{"formula": "Sn₃HgAu₂", "sg": "No. 193", "xc": "r²SCAN+rVV10, from the optical spectrum", "plasma energy of the free electrons [eV]": 6.42}
{"formula": "TcReHf", "sg": "No. 74", "xc": "r2SCAN meta-GGA", "formation energy [eV/atom]": -0.4}
{"formula": "M-niobium pentoxide", "observed": "Nb2O5 (B, C2/c): refractive index 2.64 (at 632.8 nm)", "xc": "r²SCAN, of the electrons alone, at long wavelengths", "refractive index": 2.192, "birefringence": 0.122}
{"formula": "LiRb₂PS₄", "sg": "No. 15", "xc": "r2SCAN meta-GGA", "density [g/cm³]": 2.51, "cohesive energy [eV/atom]": 3.47}
{"formula": "CuYBaTe₃", "sg": "No. 63", "xc": "r²SCAN, averaged at 300 K", "mean hole mass [mₑ]": 0.524}
{"formula": "ReSc₂C₂N", "sg": "No. 194", "xc": "r2SCAN meta-GGA", "formation energy [eV/atom]": -1.0}
{"formula": "BPSe₄", "sg": "No. 23", "xc": "rev-vdW-DF2", "formation energy [eV/atom]": 0.0}
{"formula": "CuMgSb", "sg": "No. 216", "xc": "r²SCAN, of the electrons alone, at long wavelengths", "birefringence": 0.000, "refractive index": 3.740}
{"formula": "orthorhombic SrSnO3", "sg": "Pnma", "xc": "r2SCAN meta-GGA", "electronic permittivity by r2SCAN": 3.96}
{"formula": "NbBe₇O₉F", "sg": "No. 3", "xc": "HSE06 hybrid DFT", "computed band gap [eV]": 2.6}
{"formula": "GaCoO₃", "sg": "No. 148", "xc": "r²SCAN+U", "magnetic moment [μB/atom]": 0.0}
{"formula": "InMg₂B₂", "sg": "No. 194", "xc": "r2SCAN meta-GGA", "volume [Å³/atom]": 14}
{"formula": "CaBrCl", "sg": "P4/nmm", "xc": "HSE06 hybrid DFT", "computed band gap [eV]": 5.4}
{"formula": "TlCuSi₂P₄", "sg": "No. 82", "xc": "a calculation of effective masses (r²SCAN on HSE06's structure, without spin-orbit coupling)", "hole mass in the lightest direction [mₑ]": 0.49, "hole mass in the heaviest direction [mₑ]": 0.66, "holes' distance to the next band at their edge [eV]": 0.16, "electrons' least distance to the next band, among the states near their edge [eV]": 0.63, "holes' least distance to the next band, among the states near their edge [eV]": 0.08, "mean mass of the heavier carrier in r2SCAN [mₑ]": 0.59}
{"formula": "NiCaAsH", "sg": "No. 156", "xc": "r2SCAN meta-GGA", "phonon-limited resistivity at 300 K along the best direction in r2SCAN [μΩ cm]": 12.83, "ratio of the highest to the lowest resistivity by direction in r2SCAN": 2.28, "phonon-limited resistivity at 77 K by Ziman's formula in r2SCAN [μΩ cm]": 2.36, "rise of the phonon-limited resistivity with temperature at 300 K [% per K]": 0.39, "Drude lifetime of the electrons at 300 K in r2SCAN [fs]": 12.3, "plasma energy in r2SCAN [eV]": 5.02}
{"formula": "BaSi₄", "sg": "No. 139", "xc": "a learned potential", "height above the crystal of the lowest other structure that a search finds, as a learned potential alone relaxes both [meV per atom]": -51}
{"formula": "titanyl sulfate", "sg": "No. 62", "xc": "r²SCAN+rVV10", "magnetic moment [μB/atom]": 0.0}
{"formula": "NiLaAs", "sg": "No. 194", "xc": "r2SCAN meta-GGA", "magnetic moment [μB/atom]": 0.0}
{"formula": "BeSrRb₂I₆", "sg": "No. 15", "xc": "HSE06 hybrid DFT", "computed band gap [eV]": 4.8}
{"formula": "cubic cesium silver bismuth chloride", "xc": "HSE06+D3", "magnetic moment [μB/atom]": 0.0}
{"formula": "KBiF6", "sg": "R-3", "xc": "r2SCAN meta-GGA", "density [g/cm³]": 3.94, "energy above competing phases [meV/atom]": 18, "cohesive energy [eV/atom]": 3.42}
{"formula": "LaAl3", "sg": "Pm-3m", "xc": "linear response in PBEsol", "electron-phonon coupling λ": 0.44}
{"formula": "huntite-type thulium aluminum borate", "xc": "r2SCAN meta-GGA", "formation energy [eV/atom]": -3.1}
{"formula": "Mo₆NaS₈", "sg": "No. 2", "xc": "r2SCAN meta-GGA", "magnetic moment [μB/atom]": 0.0}
{"formula": "PdTiB", "sg": "No. 63", "xc": "r2SCAN meta-GGA", "formation energy [eV/atom]": -0.8}
{"formula": "TaHfC₂", "sg": "No. 129", "xc": "r²SCAN+rVV10", "spin polarisation of the current, negative for the minority spin [%]": 0.0, "root-mean-square Fermi velocity [10⁵ m/s]": 8.02, "lowest plasma frequency of any direction [eV]": 4.59, "resistivity times mean free path [10⁻¹⁶ Ω m²]": 13.1, "resistivity times mean free path, along the best axis [10⁻¹⁶ Ω m²]": 11.4, "resistivity times mean free path, along the worst axis [10⁻¹⁶ Ω m²]": 18.7}
{"formula": "Sb₄Br₃", "sg": "No. 147", "xc": "r²SCAN+D4", "holes' least distance to the next band, among the states near their edge [eV]": 0.00, "hole mass in the lightest direction [mₑ]": 0.37, "hole mass in the heaviest direction [mₑ]": 10.36, "holes' distance to the next band at their edge [eV]": 0.00, "mean hole mass within the layers [mₑ]": 0.37}
{"formula": "ZrTlN₂", "sg": "No. 194", "case": "element: Zr", "xc": "r²SCAN, with a core hole", "mean Zr 3d5/2 binding energy with a core hole [eV]": 179.10, "range of the Zr 3d5/2 binding energies over the sites [eV]": 0.00}
{"formula": "antiperovskite Sr₃PN", "sg": "No. 221", "xc": "r²SCAN+rVV10", "density [g/cm³]": 4.02, "energy above competing phases [meV/atom]": 61, "cohesive energy [eV/atom]": 3.86}
{"formula": "TaRbOCl₄", "sg": "No. 13", "xc": "HSE06 hybrid DFT", "computed least direct gap [eV]": 4.24, "computed band gap with spin-orbit coupling [eV]": 4.17}
{"formula": "HgSrO₂", "sg": "No. 166", "xc": "r2SCAN meta-GGA", "electron effective mass [m_e]": 0.63}
{"formula": "ZnBa₂Cl₆", "sg": "No. 225", "xc": "HSE06 hybrid DFT", "computed least direct gap [eV]": 5.13}